Compound & Method & Surface energy [J/m²] & Clearing potential [eV] & Mean surface stress [N/m] & Distance to a phase boundary [eV] \\
\hline
Ge in Si(001) at +3.5% strain under As at Δμ = −0.32 eV & r²SCAN & 0.865 & -0.894 & 2.03 & 0.49 \\